DFT results

Formula  Case  Theory  Remark  Result
Fe4 cluster adsorbed on clean NiAl(110)  lowest flat-lying form  r2SCAN+rVV10  -  shortest Fe-Fe bond length in the cluster 2.33 Å; minimum distance to surface Ni atoms 2.31 Å; cluster charge by Bader (QTAIM) partitioning -0.24 e; net spin magnetisation of the cluster by Hirshfeld partitioning 12.7 μ_B; E_adh (vs. isolated cluster at its as-adsorbed geometry, positive if bound) 8.54 eV
a-SiO2 with 2.1 OSiMe3 nm⁻² and 2.1 OH nm⁻²  recoil ejection of Si(CH3)3 from the surface, kick along the outward normal to the group Si(CH3)3 as a whole, which has 1 Si-O bond to the surface and whose Si lies 2.09 Å below the highest atom, 1.45 nm² cell at 0 K  PBEsol on r2SCAN geometries  not checked against measurements; a learned potential made the glass  frozen-geometry removal energy E_rem of neutral Si(CH3)3 6.15 eV
Al_Hf near the a-HfO2/a-Al2O3 interface  5.5 Å into the amorphous HfO2 from interface 2, at a site bonded to 6 O  TASK  one site in one model; involves a charge at which the stack's own anions bond to each other; the same calculation in HSE06 missed its lab check  U_eff (q = 0) -0.31 eV
Nb2 cluster adsorbed on clean MgO(100)  lowest form found, unreacted with the surface  r2SCAN+rVV10  this method missed its lab check  energy gain per atom on clustering of isolated adatoms (positive if clustering is favourable) 1.54 eV; adatom detachment energy (one atom, final state an isolated adatom) 3.07 eV; ΔE per atom relative to bulk metal 3.56 eV; per-atom atomisation energy of the adsorbed cluster into gas-phase atoms, leaving the clean slab 3.20 eV